DFT results

When Ga on Al's site next to Zn on Al's site in wurtzite AlN in P63mc (charge 0, spin 1/2, about Cs symmetry, nucleus: N with 4 Al at 1.89 to 1.90 Å, 2.92 Å from the atom with the most spin, mean of 2 alike) is calculated with HSE06, the ¹⁴N isotropic hyperfine coupling constant is 2.54 MHz, the nitrogen-14 anisotropic hyperfine parameter (A∥ − a)/2 is 2.48 MHz, the e²Qq/h (¹⁴N) is 0.27 MHz, the EFG asymmetry parameter η is 0.25, the net unpaired spin inside the atomic Voronoi polyhedron is 0.043 electrons and the spin-up minus spin-down s occupation in the atom's PAW sphere is 0.002 electrons.
We ran r2SCAN on HSE06 geometries on Mn on Ga's site next to a vacancy of N in wurtzite GaN in P63mc (charge +3, spin 2, about Cs symmetry, nucleus: N with 1 Mn at 1.88 Å and 3 Ga at 1.93 to 1.99 Å, 1.88 Å from the atom with the most spin, mean of 2 alike) (remark: in a test radical the isotropic part was over 25% off the all-electron value) and found that its ¹⁴N isotropic hyperfine coupling constant is 1.18 MHz and its nitrogen-14 anisotropic hyperfine parameter (A∥ − a)/2 is -1.27 MHz.
When Be_B–Hᵢ in c-BN (charge -1, spin 1/2, about C3v symmetry, nucleus: N with 4 B at 1.56 to 1.58 Å, 3.09 Å from the atom with the most spin, mean of 3 alike) is calculated with PBEsol on HSE06 geometries (remark: this charge is never the stable one), the ¹⁴N isotropic hyperfine coupling constant is 10.8 MHz, the nitrogen-14 anisotropic hyperfine parameter (A∥ − a)/2 is 0.20 MHz, the e²Qq/h (¹⁴N) is -0.06 MHz and the net unpaired spin inside the atomic Voronoi polyhedron is 0.005 electrons.
We ran HSE06 on B_Si–Ge_Si in β-Si₃N₄ (charge 0, spin 1/2, about Cs symmetry, nucleus: N with 1 B at 1.58 Å and 2 Si at 1.73 Å, 2.59 Å from the atom with the most spin, mean of 2 alike) and found that its ¹⁴N isotropic hyperfine coupling constant is 3.23 MHz, its nitrogen-14 anisotropic hyperfine parameter (A∥ − a)/2 is 1.71 MHz, its e²Qq/h (¹⁴N) is -2.56 MHz, its EFG asymmetry parameter η is 0.40, its net unpaired spin inside the atomic Voronoi polyhedron is 0.027 electrons and its spin-up minus spin-down s occupation in the atom's PAW sphere is 0.002 electrons.